Crystal  Space group  lab value  Functional  E_f [eV/atom]
CaB2O4  Ama2  CaB2O4 (Pbcn): formation enthalpy -2031 kJ/mol (298 K)  PBE  -2.7